With SevenNet-0 (machine-learned potential), we obtain for Ga4Al2P3Sb3 (P-4m2) a mean atomic volume of 24.8 Å³/atom.
Calculations on an ultrathin sheet of Sb3GaSe4Te2 (+3% biaxial strain in its plane) with PBE0@PBE (remark: doubtful) yield a conduction band minimum below the vacuum level of 4.17 eV.